crystal, space group, system, theory, remark, result, lab value
tetragonal Ru₄LaB₄, P4₂/n, "Ca dopant on a La site, on 1 of 4 sublattice sites", r2SCAN, -, substitution energy 1.10 eV, -
triclinic Zr₃Rb₆S₂F₁₆, P1, close dopant pair, HSE06, doubtful: it includes the strain energy of another functional's geometry, interaction energy of the pair (negative for attraction) -3.099 eV, -
orthorhombic Pb₂CsCl₅, Immm, "(100) facet, thickness t = 8.7 Å", PBEsol, -, surface energy 0.17 J/m2, -
orthorhombic Pd₂CoHf₆, Amm2, "(010) facet, thickness t = 13.7 Å", HSEsol, -, computed band gap 0.00 eV, -
La4Ni3Bi8, P-4m2, -, GAM, -, density of states within about 0.4 eV of the Fermi level 0.781 states/eV per atom, -
TaCo2Al5, I4/mmm, "(100) surface, 3.9 Å film", PBEsol+SOC, -, net magnetic moment 0.18 μB/atom, -
Ge3Si, R-3, "As substituting for Si, 1 in 16", BEEF-vdW, doubtful: it includes the strain energy of another functional's geometry, substitution energy -0.05 eV, -
monoclinic VHf₂S₄Te₂, C2/m, "two-dimensional (2D) nanosheet, layer number N = 1", BEEF-vdW, doubtful, density of states within about 0.2 eV of the Fermi level 0.520 states/eV per atom, -
Zr8In2C3N3, P-3m1, "neutral C vacancy (site 1 of 2), 48-atom cell", r2SCAN, -, density of states within about 0.4 eV of the Fermi level 0.313 states/eV per atom, -
CsK3Au2Sb2, Pm, "neutral Au-on-K antisite (site 3 of 3), 32-atom cell, from the pure elements", r2SCAN, -, formation energy 0.70 eV, -
Sc3GaN4, C2/m, "Ge substituting for Ga, 1 in 4", HSE06, -, computed widest gap near the Fermi level 1.578 eV; computed gap between filled and empty levels 0.000 eV, -
rhombohedral AlV₂C, R3m, "(112̄0) facet, thickness t = 4.3 Å", PBEsol, -, density of states within about 0.2 eV of the Fermi level 0.486 states/eV per atom, -
orthorhombic FeSi₂, -, -, r2SCAN, -, computed widest gap near the Fermi level 0.906 eV; computed gap between filled and empty levels 0.906 eV, "band gap 0.88 eV (thermal gap, extrapolated to 0 K, intrinsic resistivity)"
RhAsS, P213, "(110) surface, 12.2 Å film", r2SCAN, -, surface energy 1.67 J/m2, -
chalcopyrite SnCdAs₂, I4̄2d, "S dopant on an As site, on 1 of 20 sublattice sites", r2SCAN, -, lattice constant a 6.143 Å; lattice constant c 12.06 Å; mean distance from the doped site to its 4 nearest neighbours 2.664 Å; change in volume per atom 0.128 %, -
monoclinic Ir₂V₃Nb₂Zr, C2, -, r2SCAN, -, volume 15.7 Å³/atom, -
triclinic Bi₂Pb₂AsPO₁₀, P1, -, HSE06, -, volume 16.2 Å³/atom, -
orthorhombic AlV₄B₅, Amm2, -, PBEsol, -, density of states within about 0.4 eV of the Fermi level 0.452 states/eV per atom, -
monoclinic SnRuSe, P2₁/c, "(100) facet, thickness t = 11.8 Å", r2SCAN, -, electron affinity 3.90 eV, -
orthorhombic ordered GaAs₀.₃₇₅Sb₀.₆₂₅, Amm2, "Te dopant on a Sb site (site 3 of 4), on 1 of 10 sublattice sites", r2SCAN, -, lattice constant a 4.247 Å; lattice constant b 8.487 Å; lattice constant c 23.80 Å; mean distance from the doped site to its 4 nearest neighbours 2.743 Å; change in volume per atom 1.272 %, -
monoclinic GeSi₄C₂, Cm, "neutral Si-site vacancy (site 4 of 8), supercell size: 42 atoms, reference: pure elements", optB88-vdW, doubtful: it includes the strain energy of another functional's geometry, formation energy -0.61 eV, -
hexagonal Ta₃TeI₇, P6₃mc, "two-dimensional (2D) nanosheet, layer number N = 1", HISS+SOC, -, mean electron effective mass 1.51 m_e, -
orthorhombic InNi₄Ca₂Sb₃, C222, "Sr dopant on a Ca site, on 1 of 6 sublattice sites", r2SCAN, -, substitution energy -0.05 eV, -
rhombohedral Ti₃MgO₆, R3̄, "(112̄0) facet, thickness t = 5.2 Å", r2SCAN, -, ionization energy 4.15 eV, -